{"compound": "β-Si3N4", "space_group": "P63/m", "system": "Pt on Si's site, charge 0, atom: N with 3 Si at 1.78 to 1.81 Å and 1 Pt at 2.45 Å, 2.5 Å from the defect", "method": "PBEsol ΔSCF on r2SCAN geometries", "remark": "such values missed their lab check", "ΔEB(N 1s) relative to the same site in the perfect lattice [eV]": 0.89, "N 1s core-level binding energy shift relative to the average over N sites in the perfect crystal [eV]": 0.99}